DFT results

r2SCAN on HSE06 geometries run on wurtzite GaN, iron–tin defect pair (Fe_Ga–Sn_Ga), charge +1, spin 5/2, about Cs symmetry, nucleus: Ga with 4 N at 1.95 Å, 3.18 Å from the atom with the most spin (remark: the isotropic part lacks core polarization; in a test radical the isotropic part was over 25% off the all-electron value) finished: A_iso(⁶⁹Ga) = 5.76 MHz, ⁶⁹Ga anisotropic hyperfine parameter b (A∥ = a + 2b) = 1.26 MHz